First-principles data

Zn2SnHfO6 (space group R3) by DFT (PBE) → calculated band gap 2.75 eV
O'3-sodium nickelate, (001) biaxial strain, ε = -3.6% by DFT (LDA) → calculated band gap 0.00 eV